Computed values

Q: What does r2SCAN on r2SCAN+rVV10 geometries give for a surface Zr atom (bonded to 4 O, and to Cl of the adsorbate; 0.5 Å below the adsorbate-free surface's top heavy atom) beside reacted MoO2Cl2 (split into ClMoO2 (on O and Zr) and Cl (on Zr)) on clean (001) face of ZrO₂ in the monoclinic phase (0.93 nm⁻² coverage) (remark: the surface is metastable, as it has a lower form; other products may be lower)?
A: The Bader charge of Zr (ground state) is 2.58 e and the Bader charge of Zr (with the core hole, counting its charge) is 2.61 e.